Calculated properties

Calculations on cubic rubidium sulfide (uniaxial strain ∥ [001]: +2.25%, transverse dimensions constant) with PW91 yield an electron band mass of 0.35 m₀.

In experiments on unstrained SiC (6H, P63mc), the electron mass is 0.61 m_e. Calculations on 6H-silicon carbide (uniaxial strain ε = -1.5% along [0001]) with GFN1-xTB (tight binding) yield an electron band mass of 0.61 m₀.

With DFT-LDA, we obtain for Br1 K1 O3 (space group R3m, No. 160) ((0001)-plane biaxial strain: +3.6%) an electron band mass of 0.60 m₀.

With DFT-LDA, we obtain for Ca4SO3 (space group Pm-3m) an electron band mass of 0.45 m₀.

Calculations on cubic boron arsenide ((001)-plane biaxial strain: -1.5%) with DFT (PBE) yield an electron band mass of 0.29 m₀.

Calculations on YScN2 (space group P3m1) with DFT (PBE) yield an electron band mass of 0.71 m₀.

Experimentally, TiNiSn (F-43m) has an electron mass of 1.9 m_e (half-Heusler, polycrystal, 1.3e+19 carriers per cm³, 298 K, density-of-states, derived from Seebeck coefficient and carrier density, minor Ti6Sn5 and Sn phases, Seebeck and Hall). Calculations on half-Heusler titanium nickel tin (space group F-43m, No. 216) with MS2 yield an electron band mass of 0.69 m₀.

With r2SCAN meta-GGA, we obtain for PbHCl (space group P4/nmm) (remark: doubtful) an electron band mass of 0.35 m₀.

Calculations on Lu2 O8 P1 V1 (space group I-4m2, No. 119) with DFT-LDA yield an electron band mass of 1.61 m₀.

With GFN1-xTB (tight binding), we obtain for c-boron nitride (pressure: 2 GPa) an electron band mass of 0.92 m₀.

Calculations on cubic barium fluoride (uniaxial strain ε = +1.5% along [110]) with DFT (PBE) yield an electron band mass of 0.48 m₀.

With mBJ, we obtain for hexagonal Li3Sb (space group P63/mmc) an electron band mass of 0.32 m₀.

When InP (F-43m) at ambient pressure is measured, the electron mass is 0.078 m_e (Γ valley). Calculations on indium phosphide (InP) (pressure: 2 GPa) with DFT (PBE) yield an electron band mass of 0.05 m₀.

Calculations on villiaumite (sodium fluoride) (uniaxial strain ε = -3% along [110]) with DFT (PBEsol) yield an electron band mass of 0.56 m₀.

As measured, unstrained GaP (zincblende, F-43m) has an electron mass of 0.35 m_e. Calculations on gallium phosphide (GaP) ((001)-plane biaxial strain: -1.5%) with PBE+D3(BJ) yield an electron band mass of 0.32 m₀.

With r2SCAN meta-GGA, we obtain for rorisite (CaFCl) (space group P4/nmm, No. 129) ((001) biaxial strain, ε∥ = +3%, ε⊥ = 0) an electron band mass of 0.70 m₀.